Boltzmann equation in the hybrid HSE06 run on Li₂Ta₂TeO₉ [R3c, No. 161], temperature: 300 finished: mean lattice thermal conductivity in HSE06 at 300 K = 5.3 W/(m K), lattice thermal conductivity in its worst direction at 300 K by the Boltzmann equation in HSE06 = 4.38 W/(m K), ratio of the best direction's lattice thermal conductivity to the worst's at 300 K by the Boltzmann equation in HSE06 = 1.65, mean width of the phonons, as a share of their frequency, at 300 K by the Boltzmann equation in HSE06 = 2.29 %, share of the lattice thermal conductivity that is tunnelling between modes at 300 K by the Boltzmann equation in HSE06 = 10.83 %
Boltzmann equation in the hybrid HSE06 run on Sm2GeO5 [P21/c], temperature: 300 finished: mean lattice thermal conductivity in HSE06 at 300 K = 2.12 W/(m K), lattice thermal conductivity in its worst direction at 300 K by the Boltzmann equation in HSE06 = 1.48 W/(m K), ratio of the best direction's lattice thermal conductivity to the worst's at 300 K by the Boltzmann equation in HSE06 = 1.72, mean width of the phonons, as a share of their frequency, in HSE06 at 300 K = 2.8 %, share of the lattice thermal conductivity that is tunnelling between modes at 300 K by the Boltzmann equation in HSE06 = 22.05 %
Boltzmann equation in the hybrid HSE06 run on Ac2O2(O2) [C2/m], temperature: 300 finished: mean lattice thermal conductivity in HSE06 at 300 K = 8.1 W/(m K), lattice thermal conductivity in its worst direction at 300 K by the Boltzmann equation in HSE06 = 6.00 W/(m K), ratio of the best direction's lattice thermal conductivity to the worst's at 300 K by the Boltzmann equation in HSE06 = 1.57, mean width of the phonons, as a share of their frequency, at 300 K by the Boltzmann equation in HSE06 = 2.40 %, share of the lattice thermal conductivity that is tunnelling between modes at 300 K by the Boltzmann equation in HSE06 = 1.68 %
Boltzmann equation in the hybrid HSE06 run on CuAu-type copper gallium selenide, temperature: 300 finished: mean lattice thermal conductivity in HSE06 at 300 K = 8.1 W/(m K), lattice thermal conductivity in its worst direction at 300 K by the Boltzmann equation in HSE06 = 6.58 W/(m K), ratio of the best direction's lattice thermal conductivity to the worst's at 300 K by the Boltzmann equation in HSE06 = 1.34, mean width of the phonons, as a share of their frequency, at 300 K by the Boltzmann equation in HSE06 = 1.93 %, share of the lattice thermal conductivity that is tunnelling between modes at 300 K by the Boltzmann equation in HSE06 = 0.85 %
Boltzmann equation in the hybrid HSE06 run on MnPdPt₂O₆ [Cmmm, No. 65], temperature: 300 (remark: without scattering by spins) finished: mean lattice thermal conductivity in HSE06 at 300 K = 31.4 W/(m K), lattice thermal conductivity in its worst direction at 300 K by the Boltzmann equation in HSE06 = 20.54 W/(m K), ratio of the best direction's lattice thermal conductivity to the worst's at 300 K by the Boltzmann equation in HSE06 = 2.14
Boltzmann equation in the hybrid HSE06 run on GeSiO4 [I-4], temperature: 300 finished: mean lattice thermal conductivity in HSE06 at 300 K = 10.5 W/(m K), lattice thermal conductivity in its worst direction at 300 K by the Boltzmann equation in HSE06 = 8.37 W/(m K), ratio of the best direction's lattice thermal conductivity to the worst's at 300 K by the Boltzmann equation in HSE06 = 1.38, mean width of the phonons, as a share of their frequency, at 300 K by the Boltzmann equation in HSE06 = 2.01 %, share of the lattice thermal conductivity that is tunnelling between modes at 300 K by the Boltzmann equation in HSE06 = 2.02 %
Boltzmann equation in the hybrid HSE06 run on Ga₃AlN₄ [I-42m, No. 121], temperature: 300 finished: mean lattice thermal conductivity in HSE06 at 300 K = 123.1 W/(m K), lattice thermal conductivity in its worst direction at 300 K by the Boltzmann equation in HSE06 = 121.09 W/(m K), ratio of the best direction's lattice thermal conductivity to the worst's at 300 K by the Boltzmann equation in HSE06 = 1.02, mean width of the phonons, as a share of their frequency, at 300 K by the Boltzmann equation in HSE06 = 0.33 %, share of the lattice thermal conductivity that is tunnelling between modes at 300 K by the Boltzmann equation in HSE06 = 0.16 %
Boltzmann equation in the hybrid HSE06 run on B4As3P [I-42m], temperature: 300 finished: mean lattice thermal conductivity in HSE06 at 300 K = 360.1 W/(m K), lattice thermal conductivity in its worst direction at 300 K by the Boltzmann equation in HSE06 = 339.70 W/(m K), ratio of the best direction's lattice thermal conductivity to the worst's at 300 K by the Boltzmann equation in HSE06 = 1.09, mean width of the phonons, as a share of their frequency, at 300 K by the Boltzmann equation in HSE06 = 0.10 %, share of the lattice thermal conductivity that is tunnelling between modes at 300 K by the Boltzmann equation in HSE06 = 0.00 %
Boltzmann equation in the hybrid HSE06 run on Be₂SeS [I-42d, No. 122], temperature: 300 finished: mean lattice thermal conductivity in HSE06 at 300 K = 60.0 W/(m K), lattice thermal conductivity in its worst direction at 300 K by the Boltzmann equation in HSE06 = 57.12 W/(m K), ratio of the best direction's lattice thermal conductivity to the worst's at 300 K by the Boltzmann equation in HSE06 = 1.14, mean width of the phonons, as a share of their frequency, at 300 K by the Boltzmann equation in HSE06 = 0.27 %, share of the lattice thermal conductivity that is tunnelling between modes at 300 K by the Boltzmann equation in HSE06 = 0.28 %
Boltzmann equation in the hybrid HSE06 run on Cs₃KHf₂O₆ [Ama2, No. 40], temperature: 300 finished: mean lattice thermal conductivity in HSE06 at 300 K = 0.74 W/(m K), lattice thermal conductivity in its worst direction at 300 K by the Boltzmann equation in HSE06 = 0.47 W/(m K), ratio of the best direction's lattice thermal conductivity to the worst's at 300 K by the Boltzmann equation in HSE06 = 2.61, mean width of the phonons, as a share of their frequency, at 300 K by the Boltzmann equation in HSE06 = 7.60 %, share of the lattice thermal conductivity that is tunnelling between modes at 300 K by the Boltzmann equation in HSE06 = 42.00 %
Boltzmann equation in the hybrid HSE06 run on CsTlCu₂O₂ [Pmmn, No. 59], temperature: 300 finished: mean lattice thermal conductivity in HSE06 at 300 K = 0.50 W/(m K), lattice thermal conductivity in its worst direction at 300 K by the Boltzmann equation in HSE06 = 0.30 W/(m K), ratio of the best direction's lattice thermal conductivity to the worst's at 300 K by the Boltzmann equation in HSE06 = 2.00, mean width of the phonons, as a share of their frequency, at 300 K by the Boltzmann equation in HSE06 = 7.34 %, share of the lattice thermal conductivity that is tunnelling between modes at 300 K by the Boltzmann equation in HSE06 = 33.45 %
Boltzmann equation in the hybrid HSE06+D3 run on WO2 [P63/mmc], temperature: 300 (remark: relaxed again to a c axis 7% shorter than its try's) finished: mean lattice thermal conductivity in HSE06 at 300 K = 208.4 W/(m K), lattice thermal conductivity in its worst direction at 300 K by the Boltzmann equation in HSE06 = 6.35 W/(m K), ratio of the best direction's lattice thermal conductivity to the worst's at 300 K by the Boltzmann equation in HSE06 = 48.76, mean width of the phonons, as a share of their frequency, at 300 K by the Boltzmann equation in HSE06 = 0.30 %, share of the lattice thermal conductivity that is tunnelling between modes at 300 K by the Boltzmann equation in HSE06 = 0.01 %
Boltzmann equation in the hybrid HSE06 run on calcium pyrovanadate [P-1, No. 2], temperature: 300 finished: mean lattice thermal conductivity in HSE06 at 300 K = 1.15 W/(m K), lattice thermal conductivity in its worst direction at 300 K by the Boltzmann equation in HSE06 = 1.03 W/(m K), ratio of the best direction's lattice thermal conductivity to the worst's at 300 K by the Boltzmann equation in HSE06 = 1.27, mean width of the phonons, as a share of their frequency, at 300 K by the Boltzmann equation in HSE06 = 4.90 %, share of the lattice thermal conductivity that is tunnelling between modes at 300 K by the Boltzmann equation in HSE06 = 50.33 %
Boltzmann equation in the hybrid HSE06 run on Be₂AlPN₄ [I-42m, No. 121], temperature: 300 finished: mean lattice thermal conductivity in HSE06 at 300 K = 136.0 W/(m K), lattice thermal conductivity in its worst direction at 300 K by the Boltzmann equation in HSE06 = 111.95 W/(m K), ratio of the best direction's lattice thermal conductivity to the worst's at 300 K by the Boltzmann equation in HSE06 = 1.32, mean width of the phonons, as a share of their frequency, at 300 K by the Boltzmann equation in HSE06 = 0.19 %, share of the lattice thermal conductivity that is tunnelling between modes at 300 K by the Boltzmann equation in HSE06 = 0.13 %
Boltzmann equation in the hybrid HSE06 run on potassium dithioferrate [P2₁/c, No. 14], temperature: 300 (remark: without scattering by spins) finished: mean lattice thermal conductivity in HSE06 at 300 K = 0.65 W/(m K), lattice thermal conductivity in its worst direction at 300 K by the Boltzmann equation in HSE06 = 0.44 W/(m K), ratio of the best direction's lattice thermal conductivity to the worst's at 300 K by the Boltzmann equation in HSE06 = 1.93
Boltzmann equation in the hybrid HSE06 run on Cu₃Ta₇O₁₉ [P-1, No. 2], temperature: 300 finished: mean lattice thermal conductivity in HSE06 at 300 K = 3.43 W/(m K), lattice thermal conductivity in its worst direction at 300 K by the Boltzmann equation in HSE06 = 2.84 W/(m K), ratio of the best direction's lattice thermal conductivity to the worst's at 300 K by the Boltzmann equation in HSE06 = 1.45, mean width of the phonons, as a share of their frequency, in HSE06 at 300 K = 2.8 %, share of the lattice thermal conductivity that is tunnelling between modes at 300 K by the Boltzmann equation in HSE06 = 21.95 %
Boltzmann equation in the hybrid HSE06 run on LiCaN [Pna2₁, No. 33], temperature: 300 finished: mean lattice thermal conductivity in HSE06 at 300 K = 1.95 W/(m K), lattice thermal conductivity in its worst direction at 300 K by the Boltzmann equation in HSE06 = 1.32 W/(m K), ratio of the best direction's lattice thermal conductivity to the worst's at 300 K by the Boltzmann equation in HSE06 = 1.86, mean width of the phonons, as a share of their frequency, at 300 K by the Boltzmann equation in HSE06 = 4.24 %, share of the lattice thermal conductivity that is tunnelling between modes at 300 K by the Boltzmann equation in HSE06 = 31.57 %
Boltzmann equation in the hybrid HSE06 run on ScTa₃O₆ [P6₃22, No. 182], temperature: 300 finished: mean lattice thermal conductivity in HSE06 at 300 K = 34.5 W/(m K), lattice thermal conductivity in its worst direction at 300 K by the Boltzmann equation in HSE06 = 9.03 W/(m K), ratio of the best direction's lattice thermal conductivity to the worst's at 300 K by the Boltzmann equation in HSE06 = 5.24, mean width of the phonons, as a share of their frequency, at 300 K by the Boltzmann equation in HSE06 = 0.67 %, share of the lattice thermal conductivity that is tunnelling between modes at 300 K by the Boltzmann equation in HSE06 = 1.03 %
Boltzmann equation in the hybrid HSE06 run on Y2O3 [R-3c], temperature: 300 finished: mean lattice thermal conductivity in HSE06 at 300 K = 13.1 W/(m K), lattice thermal conductivity in its worst direction at 300 K by the Boltzmann equation in HSE06 = 12.50 W/(m K), ratio of the best direction's lattice thermal conductivity to the worst's at 300 K by the Boltzmann equation in HSE06 = 1.07, mean width of the phonons, as a share of their frequency, at 300 K by the Boltzmann equation in HSE06 = 1.65 %, share of the lattice thermal conductivity that is tunnelling between modes at 300 K by the Boltzmann equation in HSE06 = 2.65 % [lab value: Y2O3 (Ia-3): thermal conductivity 14 W/(m K) (293 K)]
Boltzmann equation in the hybrid HSE06 run on calcium orthostannate [P-62m, No. 189], temperature: 300 finished: mean lattice thermal conductivity in HSE06 at 300 K = 3.69 W/(m K), lattice thermal conductivity in its worst direction at 300 K by the Boltzmann equation in HSE06 = 2.37 W/(m K), ratio of the best direction's lattice thermal conductivity to the worst's at 300 K by the Boltzmann equation in HSE06 = 2.67, mean width of the phonons, as a share of their frequency, in HSE06 at 300 K = 3.4 %, share of the lattice thermal conductivity that is tunnelling between modes at 300 K by the Boltzmann equation in HSE06 = 17.35 %
Boltzmann equation in the hybrid HSE06 run on Y2WN4 [Pnma], temperature: 300 finished: mean lattice thermal conductivity in HSE06 at 300 K = 7.77 W/(m K), lattice thermal conductivity in its worst direction at 300 K by the Boltzmann equation in HSE06 = 5.13 W/(m K), ratio of the best direction's lattice thermal conductivity to the worst's at 300 K by the Boltzmann equation in HSE06 = 1.86, mean width of the phonons, as a share of their frequency, in HSE06 at 300 K = 1.7 %, share of the lattice thermal conductivity that is tunnelling between modes at 300 K by the Boltzmann equation in HSE06 = 3.73 %
Boltzmann equation in the hybrid HSE06 run on LaZnSiH [P3m1, No. 156], temperature: 300 finished: mean lattice thermal conductivity in HSE06 at 300 K = 7.8 W/(m K), lattice thermal conductivity in its worst direction at 300 K by the Boltzmann equation in HSE06 = 6.47 W/(m K), ratio of the best direction's lattice thermal conductivity to the worst's at 300 K by the Boltzmann equation in HSE06 = 1.30, mean width of the phonons, as a share of their frequency, at 300 K by the Boltzmann equation in HSE06 = 2.05 %, share of the lattice thermal conductivity that is tunnelling between modes at 300 K by the Boltzmann equation in HSE06 = 0.54 %
Boltzmann equation in the hybrid HSE06 run on Ag4ZnP12 [P21], temperature: 300 finished: mean lattice thermal conductivity in HSE06 at 300 K = 1.09 W/(m K), lattice thermal conductivity in its worst direction at 300 K by the Boltzmann equation in HSE06 = 0.58 W/(m K), ratio of the best direction's lattice thermal conductivity to the worst's at 300 K by the Boltzmann equation in HSE06 = 2.50, mean width of the phonons, as a share of their frequency, at 300 K by the Boltzmann equation in HSE06 = 2.42 %, share of the lattice thermal conductivity that is tunnelling between modes at 300 K by the Boltzmann equation in HSE06 = 16.90 %
Boltzmann equation in the hybrid HSE06 run on BaW₆Br₃Cl₁₁ [R3, No. 146], temperature: 300 (remark: relaxed again to a c axis 7% longer than its try's) finished: mean lattice thermal conductivity in HSE06 at 300 K = 0.27 W/(m K), lattice thermal conductivity in its worst direction at 300 K by the Boltzmann equation in HSE06 = 0.27 W/(m K), ratio of the best direction's lattice thermal conductivity to the worst's at 300 K by the Boltzmann equation in HSE06 = 1.00, mean width of the phonons, as a share of their frequency, at 300 K by the Boltzmann equation in HSE06 = 3.28 %, share of the lattice thermal conductivity that is tunnelling between modes at 300 K by the Boltzmann equation in HSE06 = 38.58 %